Computed values

LDA run on zirconium monosulfide (P63/mmc) finished: theoretical band gap = 0.0 eV [experimental value: ZrS (NaCl type, Fm-3m): band gap = 0 eV (a metal, no gap)]
PBE run on Mg3Cd3SeTe5 (P3m1), strained +1.5% in shear between [11-20] and [1-100] finished: mean distance to the nearest neighbour = 2.789 Å, shortest distance from Cd to its first shell of neighbours = 2.691 Å, longest distance from Cd to its first shell of neighbours = 2.869 Å
PBEsol+D3(BJ) run on Li2CdSiTe4 (I-4) finished: theoretical smallest direct gap = 1.754 eV
LDA (VWN) run on K2Be2AsSb (P-6m2) finished: hole mass (harmonic mean over directions) = 0.309 m_e
PBEsol run on Pb2CGe (P-4m2) finished: density = 8.378 g/cm³, mean distance to the nearest neighbour = 2.452 Å, lattice constant a = 3.986 Å, lattice constant c = 6.227 Å, mean distance from the Pb site to its 2 nearest neighbours = 2.365 Å
LDA run on InSbSe2Te (R3m) (remark: doubtful: the gap is so narrow that the bands may be crossed or inverted) finished: theoretical band gap = 0.1 eV
LDA run on Mn3Ni3SbP2 (P-6), +2.4% biaxial strain in the (0001) plane finished: density of states within about 0.2 eV of the Fermi level = 0.716 states/eV per atom, spin polarisation near the Fermi level = -65.57 %, largest spin moment on one atom = 2.235 μB
BLYP run on TaVN2 (Imm2), -4.5% axial strain in the [010] direction (remark: doubtful) finished: density of states within about 0.2 eV of the Fermi level = 0.146 states/eV per atom